Q: What does r²SCAN+rVV10 give for Ca5BiP2 (I4/mcm)?
A: The distance between the nearest calcium and phosphorus atoms is 2.81 Å and the distance between the nearest calcium and bismuth atoms is 3.43 Å.

Task: estimate the DFT-r2SCAN result for Ba₂Mg₆RhZn (R3̄m).
Answer: distance between the nearest magnesium and rhodium atoms 2.54 Å, distance between the nearest magnesium and zinc atoms 2.75 Å and distance between the nearest barium and magnesium atoms 3.72 Å

Task: estimate the r²SCAN+U result for KCo(SeO₄)₂ (P3̄).
Answer: distance between the nearest selenium and oxygen atoms 1.62 Å, distance between the nearest cobalt and oxygen atoms 1.91 Å and distance between the nearest potassium and oxygen atoms 2.92 Å

Q: What does r²SCAN+rVV10 give for Sr₄PS₂ (Cmcm)?
A: The distance between the nearest strontium and sulfur atoms is 2.92 Å and the distance between the nearest strontium and phosphorus atoms is 3.07 Å.

Task: estimate the DFT-r2SCAN result for NaCu2(SeO4)2(OH)2 (C2/m).
Answer: distance between the nearest hydrogen and oxygen atoms 0.98 Å, distance between the nearest selenium and oxygen atoms 1.61 Å, distance between the nearest copper and oxygen atoms 1.86 Å and distance between the nearest sodium and oxygen atoms 2.51 Å

Task: estimate the r²SCAN+rVV10 result for Ca₅P₃ (I4/mcm).
Answer: distance between the nearest calcium and phosphorus atoms 2.76 Å

Task: estimate the DFT-r2SCAN result for BaSrInGa (F-43m).
Answer: distance between the nearest barium and indium atoms 3.56 Å, distance between the nearest strontium and gallium atoms 3.56 Å and distance between the nearest strontium and indium atoms 3.56 Å

Task: estimate the DFT-r2SCAN result for CrNi3Pd4 (C2/m).
Answer: distance between the nearest nickel and palladium atoms 2.59 Å and distance between the nearest chromium and palladium atoms 2.64 Å

Task: estimate the r²SCAN+rVV10 result for Ba₄Mn₂S₄I₅ (C2).
Answer: distance between the nearest manganese and sulfur atoms 2.24 Å, distance between the nearest barium and sulfur atoms 3.12 Å and distance between the nearest barium and iodine atoms 3.52 Å

Task: estimate the r²SCAN+rVV10 result for BaSrIr (P2₁/m).
Answer: shortest Ir–Ir bond length 2.43 Å, distance between the nearest strontium and iridium atoms 3.03 Å and distance between the nearest barium and iridium atoms 3.09 Å

Q: What does r²SCAN+U give for HoVO₃ (P2₁/c)?
A: The distance between the nearest vanadium and oxygen atoms is 1.97 Å and the distance between the nearest holmium and oxygen atoms is 2.23 Å.

Task: estimate the r²SCAN+rVV10 result for Y₂OCl₂ (C2/m).
Answer: distance between the nearest yttrium and oxygen atoms 2.21 Å and distance between the nearest yttrium and chlorine atoms 2.75 Å

Task: estimate the DFT-r2SCAN result for Y6ZrO12 (R-3).
Answer: distance between the nearest zirconium and oxygen atoms 2.11 Å and distance between the nearest yttrium and oxygen atoms 2.26 Å

Q: What does r²SCAN+U give for K4Cu3PdF12 (P42/mmc)?
A: The distance between the nearest copper and fluorine atoms is 1.89 Å, the distance between the nearest palladium and fluorine atoms is 2.07 Å and the distance between the nearest potassium and fluorine atoms is 2.86 Å.

Q: What does DFT-r2SCAN give for Y₄C₂Sb (Cmcm)?
A: The distance between the nearest yttrium and carbon atoms is 2.42 Å and the distance between the nearest yttrium and antimony atoms is 3.03 Å.

Task: estimate the DFT-r2SCAN result for Ca₄C₃S (P1̄).
Answer: shortest C–C bond length 1.34 Å, distance between the nearest calcium and carbon atoms 2.49 Å and distance between the nearest calcium and sulfur atoms 2.72 Å

Task: estimate the DFT-r2SCAN result for Co₃CrS₄ (Cm).
Answer: distance between the nearest chromium and sulfur atoms 2.21 Å and distance between the nearest cobalt and sulfur atoms 2.24 Å

Q: What does r²SCAN+rVV10 give for Ba₃Sr₂Sb₃ (P6₃/mcm)?
A: The distance between the nearest barium and antimony atoms is 3.41 Å and the distance between the nearest strontium and antimony atoms is 3.57 Å.

Task: estimate the DFT-r2SCAN result for K2TlNp2O7 (Cc).
Answer: distance between the nearest neptunium and oxygen atoms 1.91 Å, distance between the nearest potassium and oxygen atoms 2.65 Å and distance between the nearest thallium and oxygen atoms 3.04 Å

Q: What does r²SCAN+U give for CaY₃Ti₄O₁₂ (P1)?
A: The distance between the nearest titanium and oxygen atoms is 1.92 Å, the distance between the nearest yttrium and oxygen atoms is 2.23 Å and the distance between the nearest calcium and oxygen atoms is 2.29 Å.

Q: What does r²SCAN+rVV10 give for La₄CoBr₅ (C2/m)?
A: The distance between the nearest lanthanum and cobalt atoms is 2.40 Å and the distance between the nearest lanthanum and bromine atoms is 2.98 Å.

Task: estimate the r²SCAN+rVV10 result for Ba₆RhP₂ (C2/m).
Answer: distance between the nearest barium and rhodium atoms 3.03 Å and distance between the nearest barium and phosphorus atoms 3.14 Å

Task: estimate the r²SCAN+rVV10 result for Cs9InO4 (I4/mcm).
Answer: distance between the nearest indium and oxygen atoms 2.08 Å, distance between the nearest cesium and oxygen atoms 2.82 Å and shortest Cs–Cs bond length 4.13 Å

Q: What does r²SCAN+rVV10 give for K₄Pu₃TiS₈ (R3̄m)?
A: The distance between the nearest titanium and sulfur atoms is 2.60 Å, the distance between the nearest plutonium and sulfur atoms is 2.78 Å and the distance between the nearest potassium and sulfur atoms is 3.13 Å.

Task: estimate the DFT-r2SCAN result for Y₃GaN (Cmcm).
Answer: distance between the nearest yttrium and nitrogen atoms 2.44 Å and distance between the nearest yttrium and gallium atoms 3.01 Å

Task: estimate the DFT-r2SCAN result for La₂Ga (Immm).
Answer: shortest La–La bond length 3.16 Å and distance between the nearest lanthanum and gallium atoms 3.26 Å

Q: What does DFT-r2SCAN give for Sr₄RhGe (C2/c)?
A: The distance between the nearest strontium and rhodium atoms is 3.07 Å and the distance between the nearest strontium and germanium atoms is 3.26 Å.

Q: What does DFT-r2SCAN give for Cu2GaRuO4 (P-3m1)?
A: The distance between the nearest copper and oxygen atoms is 1.83 Å, the distance between the nearest gallium and oxygen atoms is 1.99 Å and the distance between the nearest ruthenium and oxygen atoms is 2.05 Å.

Q: What does DFT-r2SCAN give for MnVSe₃ (P2₁/m)?
A: The distance between the nearest vanadium and selenium atoms is 2.42 Å and the distance between the nearest manganese and selenium atoms is 2.55 Å.

Task: estimate the DFT-r2SCAN result for MnCo (P4/nmm).
Answer: shortest Co–Co bond length 2.42 Å and distance between the nearest manganese and cobalt atoms 2.55 Å

Task: estimate the DFT-r2SCAN result for Na6OsO6(O2) (P-1).
Answer: shortest O–O bond length 1.46 Å, distance between the nearest osmium and oxygen atoms 1.86 Å and distance between the nearest sodium and oxygen atoms 2.18 Å

Q: What does DFT-r2SCAN give for NaPuWMoO₈ (I4̄)?
A: The distance between the nearest molybdenum and oxygen atoms is 1.78 Å, the distance between the nearest tungsten and oxygen atoms is 1.79 Å, the distance between the nearest plutonium and oxygen atoms is 2.43 Å and the distance between the nearest sodium and oxygen atoms is 2.48 Å.